Simulation summary

HSE06 hybrid DFT run on Sr3CaRh2Ag2N2 (space group Fmmm) finished: formation energy from the elements = -0.47 eV/atom
SG4 run on Nb2S (space group C2/m) (remark: doubtful: it includes the strain energy of another functional's geometry) finished: formation energy from the elements = -0.74 eV/atom
LAK run on Bi2S2Se (space group Immm) (remark: doubtful: it includes the strain energy of another functional's geometry) finished: formation energy from the elements = -0.33 eV/atom
DFT (PBEsol) run on BaSrFe2Rh2P4 (space group C222) finished: formation energy from the elements = -0.96 eV/atom